Computed values

2×1-reconstructed Si<sub>0.5</sub>Ge<sub>0.5</sub>(100) with one H on each dimer atom, modified by H-to-Cl replacement at 3.3 per nm², recoil ejection of SiCl from the surface, outward-normal kick to the whole SiCl group, 2 Si-Si and 1 Si-Ge bonds to the surface, Si 2.00 Å below the highest atom, 1.22 nm² cell, 0 K | r2SCAN molecular dynamics (remark: not checked against measurements; a weaker kick sends it skimming sideways, and might free it in the end; the threshold for a recoil of one of its atoms alone could be quite different) | threshold recoil energy E<sub>th</sub>: 9.09 eV | ratio of threshold recoil energy to frozen-atom removal energy: 1.45
formation of 2 OH* from H<sub>2</sub>O<sub>2</sub>* on Mo(110) with acac preadsorbed at an areal density of 2.3 nm⁻², 1.75 nm² cell, acac: acetylacetonate | r2SCAN+rVV10//rev-vdW-DF2 (remark: the same calculation in rev-vdW-DF2 missed its lab check on clean surfaces' barriers; the layer has a lower arrangement that the search missed; no saddle, as the path falls straight to the products; a reactant or product has no intact minimum) | E<sub>max</sub>(proposed path) − E(gas-phase reactant): -1.18 eV
amorphous Ru<sub>37</sub>Ta<sub>37</sub>N<sub>26</sub> with one Ru atom replaced by V, averaged over sites | r2SCAN (remark: a learned potential made the glass) | V Bader charge: 0.99 e | volume of the Bader basin of V: 10.4 Å3 | magnetic moment of the vanadium atom, m(V): 0.7 μ_B | nearest-neighbor distance of V: 2.16 Å
the aqueous oxidation of the Si-Si bond of SiH(OSiH3)2-SiH3 (a cluster model of silicon's native oxide) by H2O2 with F⁻, 3 further explicit waters, etchant at 1 mol/L, its parts already together, multistep oxidation | B3LYP-D4/C-PCM (remark: this method missed its lab check) | free energy rise between the two structures that determine the ωB97M-V barrier (25 °C): 68.3 kJ mol⁻¹
beta-Ga<sub>2</sub>O<sub>3</sub>, Al–Li defect pair (Al<sub>Ga</sub>–Li<sub>i</sub>), defect charge +1, Ga site with CN = 6, host d(Ga–O) = 1.94–2.07 Å | r2SCAN (remark: such values missed their lab check) | initial-state ΔBE(O 1s) vs. defect-free crystal (single atom at r = 1.0 Å from defect center): 0.45 eV | initial-state ΔBE(O 1s) vs. defect-free crystal (single atom at r = 2.0 Å from defect center): 0.25 eV | initial-state ΔBE(O 1s) vs. defect-free crystal (single atom at r = 2.3 Å from defect center): 0.14 eV | initial-state ΔBE(O 1s) vs. defect-free crystal (single atom at r = 2.5 Å from defect center): 0.52 eV | initial-state ΔBE(O 1s) vs. defect-free crystal (single atom at r = 2.6 Å from defect center): 0.29 eV | initial-state ΔBE(O 1s) vs. defect-free crystal (single atom at r = 2.9 Å from defect center): 0.11 eV
atomic O adsorbed on the Al/Cu-terminated (001) surface of η2-CuAl (axis setting b < c < a), cell cross-section 1.23 nm^2 | rev-vdW-DF2 (remark: not checked against measurements; the surface itself rearranges; lies above a mixture of thinner and denser layers in rev-vdW-DF2) | mean reaction energy per adsorbate for forming the adlayer from O<sub>2</sub>(g), at 4.1 nm⁻²: -3.89 eV
α-cristobalite SiO2(101) with 4.9 single silanols per nm², reaction O-SiHMe2* + O3 → O-SiHMe(OOOMe)* (oxidant's insertion; following O-H* + SiH2Me2 → O-SiHMe2* + H2; the grafted Si is bonded to one O of the surface), 1.63 nm² cell | transition-state theory on RPBE//r2SCAN+rVV10 (remark: not checked against measurements; a lower path may exist; a spin crossing wasn't calculated; one determinant describes ozone poorly; other bonds change too) | log10 of the reaction rate per free site in s⁻¹ from the gas at 1 Torr and 100 °C: -13.4 | log10 of the reaction rate per free site in s⁻¹ from the gas at 1 Torr and 200 °C: -10.2 | log10 of the reaction rate per free site in s⁻¹ from the gas at 1 Torr and 300 °C: -8.0 | log10 of the reaction rate per free site in s⁻¹ from the gas at 1 Torr and 400 °C: -6.5
adsorbate-free In<sub>0.5</sub>Ga<sub>0.5</sub>As(110), etch step HBr(g) → Br (on 1 In) + H (on 1 As) (HBr splitting its H-Br bond, starting over In and As), supercell cross-section 1.46 nm² | RPBE//r2SCAN+rVV10 (remark: not checked against measurements; the alloy is an ordered stand-in) | adsorption energy E<sub>ads</sub> before reaction (negative = exothermic): 0.05 eV | product energy relative to the separated reactants: -0.76 eV | energy of the same dissociation from the separated reactants to its lowest product found, which may be bonded otherwise than in the equation: -0.87 eV
uncoated AlN(10-10) substrate, ordered monolayer of the thiol C4H10S (R-SH → RS* + H*, R = butyl, H* on a surface anion), coverage 4.32 molecules nm⁻², 2 per surface cell | rev-vdW-DF2 (remark: this kind of calculation missed its lab check; such tilts were far too large) | avg. tail tilt vs. surface normal: 32 degrees
reaction cyclo[CCCHCHCHCH]* → CHCHCHCCCH* on Si-terminated hexagonal MoSi2(10-11) | optB88-vdW//rev-vdW-DF2 (remark: not checked against measurements) | reaction energy with each species adsorbed separately: 0.70 eV
reaction Al(N(CH3)2)3* → Al(N(CH3)2)2* + N(CH3)2* on Al/Cu-terminated θ-CuAl2(101) | rev-vdW-DF2 | Al-N separation at the saddle point for the dissociating bond: 3.08 Å | imaginary frequency of the transition state (magnitude, rigid slab): 112 cm⁻¹ | q<sub>ads</sub>(TS), net Bader charge: -0.41 e | zero-point energy correction to the forward activation energy: -0.03 eV
Si (Fd-3m, no. 227), Al_i at the core of the undissociated screw dislocation, Burgers vector 1/2⟨110⟩, line along ⟨110⟩, core structure: glide set, reconstructed with a double period, one defect per 15.4 Å of line | r2SCAN (remark: not checked against measurements) | charge transition level ε(0/-1) at the dislocation core, relative to the bulk VBM: 0.41 eV
a shorted capacitor of polar (Pca21) Hf0.5Zr0.5O2 (001) between W(110) electrodes, 8 cation planes thick, ordered alloy, bcc W strained to fit the film, abrupt single-domain model, polarization counted from cubic fluorite, with V in place of all the outermost cations and 1/2 O added for each outermost cation at its top interface, polarized away from the top interface, at the interface that the polarization points toward | r2SCAN+rVV10 (remark: not checked against measurements) | areal number density of film O to electrode W contacts: 8.8 per nm² | d<sub>min</sub>(O_film–W_electrode): 2.02 Å | interatomic distance averaged over O(film)···W(electrode) contacts: 2.08 Å | areal number density of film Zr to electrode W contacts: 15.1 per nm² | d<sub>min</sub>(Zr_film–W_electrode): 2.83 Å | interatomic distance averaged over Zr(film)···W(electrode) contacts: 3.27 Å
amorphous GeSe2, reaction Ge-Se + H2S → Ge-SH + H-Se of one molecule with one Ge-Se bond, at one 2.39 Å bond picked as typical, with the attacked Ge bonded to 4 Se, and the leaving Se to 1 Se and 1 Ge at an angle of 102° to the bond | r2SCAN+rVV10 (remark: a learned potential made the glass; includes a lasting rearrangement of the glass) | ΔE<sub>ZPE</sub> (free gas + empty glass → pre-reactive complex): 0.07 eV | ZPE correction to ΔE<sub>rxn</sub> (relative to the separated gas molecule and glass): 0.05 eV
clean Cu(111) surface after addition of 13.7 H/nm², recoil ejection of CuH from the surface, outward normal recoil on the CuH moiety as a whole, bridging ligands shared with neighbours included, surface coordination 9 Cu-Cu/2 Cu-H/2 H-Cu, Cu 0.79 Å down from the highest atom, 0.66 nm² surface cell, 0 K, 5.716 eV, one trajectory, ejecta defined as the kicked atoms with ligands still bound, less any that have separated | r2SCAN molecular dynamics | upward displacement of the departing fragment at t = 132.57 fs: 3.50 Å | upward displacement of the departing fragment at t = 180.97 fs: 4.01 Å
MgO (Fm-3m), cleavage on the (111) plane | r2SCAN (remark: this method missed its lab check; may depend on the slab's thickness; leaves out plastic flow and lattice trapping) | minimum Griffith mode-I fracture toughness over crack-front directions: 1.33 MPa m^0.5 | Griffith fracture toughness K_Ic (max. over crack front orientations): 1.34 MPa m^0.5
HfO<sub>2</sub> (Pca2₁) doped with Sn at 6.25% of the cation sublattice, (111)-oriented film at +2% epitaxial strain, biaxial, one Hf<sub>30</sub>Sn<sub>2</sub>O<sub>64</sub> special quasirandom structure, uniform switching through the Pbcm phase, oxygen ions passing through the cation planes | r2SCAN+rVV10 | volume per cation site at the transition state: 33.25 Å3 | theoretical band gap (at the transition state): 4.23 eV
rutile TiO2 (P42/mnm), Ir on Ti's site, charge +3, spin 1, about D2h symmetry, nucleus: Ti with 6 O at 1.91 to 2.09 Å, 3.65 Å from the atom with the most spin, mean of 4 alike | PBEsol on HSE06 geometries (remark: hardly checked against measurements for such a metal; the ground state is unsure) | ⁴⁷Ti Fermi contact term a<sub>iso</sub>: -1.12 MHz | ⁴⁷Ti anisotropic hyperfine coupling b (A∥ = a + 2b): -0.20 MHz
initially clean monoclinic WO<sub>3</sub>(001) with 5.5 O per nm² each replaced by 2 F, removal of one surface atom as WO2F2(g), 1.08 nm^2 surface supercell | RPBE//r2SCAN+rVV10 (remark: not checked against measurements; a rebuilt layer, which a real surface needn't reach; an upper bound) | energy of removal at the most favourable site found, using surface ligands where any are needed: -0.08 eV
rutile SnO2 (P42/mnm), Ir on Sn's site, charge +2, spin 1/2, about D2h symmetry, nucleus: Sn with 6 O at 2.05 to 2.12 Å, 3.22 Å from the atom with the most spin, mean of 2 alike | PBEsol on HSE06 geometries | integrated spin magnetization in the atom's Voronoi volume: -0.001 electrons
B3 AlP, Pt interstitial (Pt<sub>i</sub>) | HSE06 | nearest-neighbour distance d<sub>NN</sub> of Pt (neighbour: P), charge +2: 2.17 Å | nearest-neighbour distance d<sub>NN</sub> of Pt (neighbour: P), charge +1: 2.32 Å
amorphous In-Zn oxide (In:Zn = 1:3), Zn atom (bonded to 4 O; 3.42 Å from the defect) at an O vacancy holding two H (charge +2; as one H on metal and a hydroxyl; the missing O was bonded to 1 In and 3 Zn; nearest metals In at 1.9 Å, Zn at 2.2 Å, Zn at 2.2 Å, Zn at 2.3 Å and In at 3.3 Å) | HSE06 on r2SCAN geometries (remark: such values missed their lab check; a learned potential made the glass) | nuclear quadrupole coupling constant C_Q of ⁶⁷Zn: 15.7 MHz
amorphous indium gallium zinc oxide with an atomic ratio of In:Ga:Zn = 1:3:2, O atom (bonded to 1 In, 1 Ga and 2 Zn; 3.84 Å from the defect) at interstitial H (charge -1; as H on metal; nearest metals Zn at 1.8 Å, In at 2.0 Å, Zn at 2.6 Å, Ga at 2.8 Å and Ga at 2.9 Å) | r2SCAN (remark: not checked against measurements; a learned potential made the glass; usually not the lowest form at this charge; without the cell's charged background, about 0.2 eV higher per unit of positive charge; with the core hole its sign may differ) | O 1s binding energy shift in the initial-state approximation, relative to the O mean in the pristine film: 0.48 eV | initial-state O 1s core-level binding energy shift relative to the same atom in the defect-free structure: -0.12 eV
Al<sub>2</sub>O<sub>3</sub> glass, one triplet O2 molecule, guest in the most stable position of one cell, its centre 2.31 Å from the nearest atom of the empty glass, nearest guest–host pair O–Al at 2.39 Å | r2SCAN on r2SCAN+rVV10 geometries (remark: not checked against measurements; a learned potential made the glass; the search can miss sites where the gas takes an electron or reacts) | gas insertion energy E<sub>ins</sub> (w.r.t. the free gas, negative for binding): 0.75 eV
fully OH-covered Si-face 4H-SiC(0001) surface (one OH on each surface Si), band of the torsion of OH bonded to Si (mixed with the motion of the slab's own bonds; 3 modes per cell) at the reacting site before the step O-H* + HfCl4 → O-HfCl3* + HCl, supercell cross-section 1.0 nm² | r2SCAN+rVV10 (remark: an idealized termination; less sure, as it couples to atoms that were held) | relative contribution of the named vibration to the band: 70 %
reaction Zr(CH3CH(CH2)CH3)CpCl2* → Zr(CH3C(CH2)CH3)CpCl2* + H* on Al-terminated D023-ZrAl3(110) | harmonic transition-state theory on RPBE//rev-vdW-DF2 (remark: the barrier may be too low, as DFT didn't follow the whole path) | log10 of the forward rate coefficient in s⁻¹ at 200 °C: 9.4 | log10 of the forward rate coefficient in s⁻¹ at 300 °C: 10.0 | log10 of the forward rate coefficient in s⁻¹ at 400 °C: 10.4
NH<sub>4</sub>⁺-assisted cleavage by F⁻ of the Si–Ge bond in a Si(OH)<sub>3</sub>-GeH<sub>3</sub> cluster representing SiGe in water, 3 more waters included explicitly, 1 mol dm⁻³ etchant with its components already associated, proceeds associatively | PBE0-D3(BJ)/SMD//B3LYP-D4 (remark: this method missed its lab check) | ΔG of the product complex vs. separated reactants (25 °C): -67.5 kJ mol⁻¹
regular As-As bond near the Al<sub>2</sub>O<sub>3</sub>/As-terminated GaAs(001) interface, 1.5 Å into the GaAs from interface 2, the lower As-terminated (001) face of GaAs against Al2O3, total charge +1, reaction: among the atoms of As-H-As, a step that breaks As-H, As-As and O-Al and forms As-As, As-Al and O-H | HISS + transition-state theory with a kT/h prefactor (remark: one path at one site in one model; a more direct path may be much lower; an end point may not be fully relaxed; more than one step, with one saddle converged; the products have a lower arrangement; not checked against measurements) | common logarithm of the zero-point-corrected back-reaction rate in s⁻¹ at 125 °C: 7.2 | common logarithm of the zero-point-corrected back-reaction rate in s⁻¹ at 400 °C: 9.8
AlCl<sub>2</sub>* → AlCl* + Cl* on Al/Ru-terminated RuAl(110) | optB88-vdW//rev-vdW-DF2 (remark: the same calculation in rev-vdW-DF2 missed its lab check) | E<sub>a</sub> from the adsorbed reactant: 0.14 eV
InP:Hf (F-43m, N_Hf = 6.1×10²⁰ cm⁻³, 3.12% of In sites), periodic dopant array, charge state q = 0, cell fixed to the undoped r2SCAN+rVV10 lattice, no SOC | r2SCAN (remark: not checked against measurements; dopant states pin the Fermi level, so the carrier count is an estimate) | band velocity relative to the undoped band's (corrected for the array's band folding, conduction band, at the level that 0.5 electrons per dopant would reach): 0.81 | spectral weight kept by the unfolded band (conduction band, at the level that 0.5 electrons per dopant would reach): 81 % | share of the band on Hf (conduction band, at the level that 0.5 electrons per dopant would reach): 7.0 % | share of the band on the replaced atom before doping (conduction band, at the level that 0.5 electrons per dopant would reach): 1.9 %
metathesis reaction RhCl3 + SiH2Cl2 → RhHCl2 + SiHCl3 in the gas phase | transition-state theory with Eckart tunneling on ωB97M-V//ωB97X-D3(BJ) (remark: not checked against measurements; in ωB97M-V at 300 °C it's limited by collisions, so only an upper bound; a ground state's spin is unsure; needs a change of spin, so may be far slower; overstated, as the saddle lies below the reactants; a second search found a slower path, over a saddle) | base-10 logarithm of the bimolecular rate constant in cm³ molecule⁻¹ s⁻¹ for the singlet path at 100 °C in the high-pressure limit: -9.6 | base-10 logarithm of the bimolecular rate constant in cm³ molecule⁻¹ s⁻¹ for the singlet path at 200 °C in the high-pressure limit: -9.5 | base-10 logarithm of the bimolecular rate constant in cm³ molecule⁻¹ s⁻¹ for the singlet path at 300 °C in the high-pressure limit: -9.7 | base-10 logarithm of the bimolecular rate constant in cm³ molecule⁻¹ s⁻¹ for the singlet path at 400 °C in the high-pressure limit: -10.1
amorphous In-Ga-Zn oxide (In:Ga:Zn = 2:1:3), Zn atom (bonded to 3 O; to 4 O without the defect; 2.57 Å from the defect) at an O vacancy holding two H (charge +2; as one H on metal and a hydroxyl; the missing O was bonded to 2 In and 2 Zn; nearest metals In at 2.1 Å, In at 2.2 Å, Zn at 2.6 Å, Zn at 3.1 Å and Zn at 3.2 Å) | r2SCAN (remark: such values missed their lab check; a learned potential made the glass) | nuclear quadrupole coupling constant C_Q of ⁶⁷Zn: 43.9 MHz | asymmetry parameter η of the electric field gradient tensor: 0.39